Calculated properties

Formula & Space group & System & Theory & Remark & Result \\
\hline
C14 YOs$_2$ & - & r2SCAN structure & LAK & - & v$_F$ (Fermi-surface average) 3.49 ×10⁵ m/s \\
self-trapped holes (a peroxide at charge +2) in amorphous In-Zn oxide (In:Zn = 1:5) & - & Fermi level at the conduction band minimum, against the perfect film & HISS & a learned potential made the glass; not checked against measurements, and a related check on crystals missed & standard deviation over sites at the top of the valence band of the formation energy (charge +2) 0.43 eV \\
complex of ZrF$_3$I with AlFI$_2$ formed when ZrF$_4$ and AlI$_3$ exchange ligands in the gas phase & - & singlet & r²SCAN-D4//ωB97X-D3(BJ) & not checked against measurements & H − H(separated reactants) at 298 K -137.2 kJ/mol \\
Fe + Cd system (two neutral atoms in free space) & - & lowest electronic state found, relative to the separate atoms & scalar-relativistic MP2 & not checked against measurements & interaction energy at a separation of 1.6 Å 12.04 eV; interaction energy at a separation of 1.8 Å 4.860 eV; interaction energy at a separation of 2 Å 1.753 eV; interaction energy at a separation of 2.2 Å 0.503 eV; interaction energy at a separation of 2.4 Å 0.100 eV \\
pristine (0001) face of the α polymorph of Al$_2$O$_3$ & - & ordered monolayer of the phosphonic acid C18H39O3P (R-PO(OH)2 → RPO3H* + H*, R = octadecyl, H* on a surface anion), 5.11 molecules per nm², 1 per cell & r²SCAN+rVV10 on rev-vdW-DF2 geometries & this kind of calculation missed its lab check; such changes were mostly too negative; protons moved, so the layer isn't quite the equation's product; includes a rearrangement of the surface & work function shift ΔΦ on coating (vacuum-level step, excluding band bending) -0.04 eV \\
bare Ru(0001) slab & - & reaction [C5H7O2]* + Ru(PhEt)(Et-chd) → [C5H7O2]Ru(PhEt)* + Et-chd (Ru(PhEt)(Et-chd) = (1-ethyl-1,4-cyclohexadiene)(ethylbenzene)ruthenium) at a full inhibitor layer of acetylacetone (enol) (bound by Hacac → C5H7O2* + ½ H2; 2.5 per nm²), 1.57 nm² cell, gas at 10 Pa & transition-state theory on rev-vdW-DF2//r²SCAN+rVV10 & not checked against measurements; from a constrained structure, not a true saddle; the constraint may raise the top; the true top may be higher; with estimated vibrations & log10 of the net turnover frequency in s⁻¹ at 150 °C, neglecting competing reactions -22.2; log10 of the net turnover frequency in s⁻¹ at 250 °C, neglecting competing reactions -18.0; log10 of the net turnover frequency in s⁻¹ at 350 °C, neglecting competing reactions -15.2 \\
Ag_5/Ge(100)-p(2×2), clean, asymmetric dimers & - & lowest form found, unreacted with the surface & GGA-PBEsol & the same calculation in r2SCAN+rVV10 missed its lab check; may include a change of the surface itself & cluster binding energy per atom vs. separated adatoms on the surface (positive = bound) 0.52 eV \\
organosilicate glass (SiCOH) with CH3/Si = 2/3 (Si$_{27}$C$_{18}$O$_{45}$H$_{54}$ model) & - & reaction Si-O + H2O → Si-OH + H-O of one molecule with one Si-O bond, at one 1.63 Å bond picked for a low transition state, with the attacked Si bonded to 4 O, and the leaving O to 2 Si at an angle of 126° to the bond & r²SCAN+rVV10 & not checked against measurements; the glass is a bond-switching model & relative energy ΔE of the reactant complex (free gas + empty glass = 0) -0.48 eV \\
bare Co(0001) & - & reaction MoCl5 → MoCl4* + Cl* at a full inhibitor layer of acetic acid (bound by AcOH → C2H3O2* + ½ H2; 6.8 per nm²), 1.47 nm² cell, gas at 10 Pa & transition-state theory on rev-vdW-DF2//r²SCAN+rVV10 & not checked against measurements; a product has no bond to the surface, and might desorb; each molecule is taken to wait as the bound ion; from a constrained structure, not a true saddle; the inhibitors move aside, over an unknown barrier; with estimated vibrations & common logarithm of the rate coefficient for the reverse process (per second) at 400 °C 5.2 \\
oxygen vacancy in amorphous indium–gallium–zinc oxide (In:Ga:Zn atomic ratio 2:1:1) & - & 171-atom sample no. 2, Fermi level at the conduction band minimum, against ½O2 & HISS & a learned potential made the glass; not checked against measurements & formation energy of the energetically most favourable site, charge 0 2.88 eV \\
amorphous Ga-Zn oxide (Ga:Zn = 5:1) & - & O atom (neighbours Ga at 1.84 Å (which has 4 O), Ga at 1.91 Å (4 O), Zn at 2.15 Å (4 O); 1.6 Å from the defect) at an O vacancy (charge +1; the missing O was bonded to 3 Ga; nearest metals Ga at 1.6 Å, Ga at 2.0 Å, Ga at 2.1 Å, Zn at 3.1 Å and Ga at 3.1 Å) & LAK on r²SCAN geometries & not checked against measurements; a learned potential made the glass; this form is never the stable one in HSE06 & ¹⁷O Fermi contact term -51.8 MHz; ¹⁷O hyperfine principal value (smallest in magnitude) -42.0 MHz; ¹⁷O HFC tensor principal value of intermediate magnitude -42.4 MHz; principal ¹⁷O hyperfine coupling constant of largest magnitude -71.1 MHz \\
missing gallium atom with 3 added H near the interface of amorphous HfO$_2$ on amorphous InGa$_3$Zn$_2$O$_8$ & - & 3.0 Å into the amorphous InGa3Zn2O8 from interface 1 & r2SCAN meta-GGA & one site in one model; a metastable level in HSE06; includes a wider rearrangement of the stack; an unsure charge correction; the same calculation in HSE06 missed its lab check & Fermi level above the amorphous InGa$_3$Zn$_2$O$_8$ VBM at which charge states +3 and +2 have equal formation energy 0.95 eV; Fermi level above the amorphous InGa$_3$Zn$_2$O$_8$ VBM at which charge states +2 and 0 have equal formation energy 0.50 eV \\
regular Si-Si bond plus added chlorine in the near-interface region of SiO$_2$-covered Si(001) (model 2) & - & 1.9 Å into the Si from interface 1 & r2SCAN meta-GGA & one site in one model; the passivant doesn't stay bonded at the defect; the defect moves or rebonds away from this site; includes a wider rearrangement of the stack; the same calculation in HSE06 missed its lab check & +1/-1 CTL with respect to the VBM of Si 0.26 eV \\
gaseous ScH & - & name: scandium monohydride & ωB97M-V//ωB97X-D3(BJ) & a ground state's spin is unsure; spin-contaminated & lowest-energy spin multiplicity 1 \\
Ta & Im-3m, cubic & interstitial O ($\mathrm{O_{i}}$), most stable site, O next to 6 Ta, O taken from H2O with release of H2 & r²SCAN+rVV10 on rescaled r²SCAN geometries & the same calculation in r2SCAN missed its lab check on heats of solution & E$_{sol}$ (no ZPE) -1.80 eV; dissolution energy with r2SCAN zero-point correction -2.02 eV \\
MnP-type MoAs & Pnma, orthorhombic & r2SCAN structure, axes b < a < c & r²SCAN + Boltzmann transport with a constant mean free path & this method missed its lab check & n$_H$(295 K) from the magnitude of the mean Hall coefficient 2.07 ×10²² cm⁻³; μ$_H$/λ at 295 K (mean free path λ in nm) 1.59 cm²/Vs \\
wurtzite ZnO & P63mc & V on Zn's site, charge +3, no free-carrier scattering, averaged over directions & PBEsol (partly with r²SCAN force constants) + T-matrix and Boltzmann transport & the same calculation in r2SCAN missed its lab check on dopants that give free carriers; the defect's scattering is probably a little low & defect density required to reduce the lattice thermal conductivity by 10% at 300 K 8.2e+18 per cm³; defect density required to reduce the lattice thermal conductivity by 50% at 300 K 1.3e+20 per cm³ \\
substitutional C_O in the O-enriched (+5.6 O/nm²) W(110)/m-HfO$_2$(010)/W(110) junction & - & 1.5 Å from the electrode's outer plane at interface 1, at a site bonded to 2 Hf + 2 W, 9.4×10¹³ per cm² & HSE06 hybrid DFT & one site in one model; only its sign was checked against measurements & electron Schottky barrier shift (positive if the effective work function rises) 0.11 eV \\
an extra B atom in amorphous Ta4N5 & - & relaxed from the largest voids, mean over sites & r2SCAN meta-GGA & not checked against measurements; a learned potential made the glass; the glass settled further at some sites & solution energy with bulk boron as the reference state 0.34 eV \\
gas-phase oxidative addition RhCp(CO) + CH4 → RhH(CH3)Cp(CO) & - & - & PW6B95-D3(BJ)//ωB97X-D3(BJ) & the same calculation in ωB97M-V missed its lab check on transition metals' reaction enthalpies & ΔH of reaction at 298 K -57.3 kJ/mol \\
h-BN & - & substitutional La on the B site (LaB), with the pure elements as reservoirs & rev-vdW-DF2 with HSE06 band edges & not converged with the cell's size; not checked against measurements & formation energy (E$_F$ = E$_g$/2) 3.98 eV; energetically most favorable charge state, Fermi level halfway between VBM and CBM 0.00 e \\
N_S in a puckered GeS single layer without substrate & - & - & r²SCAN+rVV10 & a lower bound, as the guest's own compounds aren't counted; not checked against measurements & E$_f$ (q = 0, Ge-rich, μ_N from N$_2$ gas) 1.57 eV; E$_f$ (q = 0, S-rich, μ_N from N$_2$ gas) 1.89 eV \\
L12 Al3Zr(111) under a thin melt-quenched Al2O3 layer & - & layer of 52 atoms per nm², mean of 2 samples, 116 Å² surface cell & PBEsol + Boltzmann transport & the same calculation in r2SCAN missed its lab check on pure metals; a learned potential made the layer; a wider cell would probably scatter more & diffusivity of surface scattering, 1 - p (0 if perfectly specular) 0.630; resistivity size-effect coefficient per surface, Δρ × t, thick-film limit 10.85 μΩ cm nm \\
cyclo[CH$_2$CH$_2$CH$_2$CH$_2$CH$_2$CH$_2$CHCH] on Si-terminated IrSi(011) (axes b < a < c) & - & - & RPBE//rev-vdW-DF2 & the same calculation in rev-vdW-DF2 missed its lab check & adsorbate binding energy (negative = attractive) -0.11 eV; ΔE$_{form}$ (ref. CH$_4$(g) and H$_2$(g)) 7.96 eV \\